With ωB97M-V//ωB97X-D3(BJ), we obtain for an intermediate of the gas-phase silylation Pt(CH3)2(cod) + Si2H6 → Pt(SiH3)(CH3)(cod) + SiH3CH3 (singlet, whose only reacting bonds are the old Pt-C and the new Pt-Si; cod: 1,5-cyclooctadiene) (remark: not checked against measurements) an enthalpy relative to the separated reactants at 298 K of -49.9 kJ mol⁻¹.